compound  case  theory  remark  log10 θ$_{eq}$ of the intact molecule at 250 °C, neglecting reactions
methylated amorphous SiO2 (a model of SiOCH), with 2.8 Si-CH3 and 1.4 OH per nm²  ethanethiol adsorbed, 1.45 nm² cell, gas at 10 Pa  transition-state theory on r2SCAN+rVV10  not checked against measurements; one patch of a glass that a learned potential made; the slab may have a lower form  -6.7
amorphous Si$_3$N$_4$ surface with 4.3 NH$_2$ nm⁻² and 4.3 NH nm⁻²  1,3-diisopropylimidazol-2-ylidene adsorbed, in-plane cell area 2.33 nm², pressure of the gas 10 Pa  transition-state theory on optB88-vdW//r2SCAN+rVV10  not checked against measurements; one patch of a glass that a learned potential made; the slab has a lower form  -2.0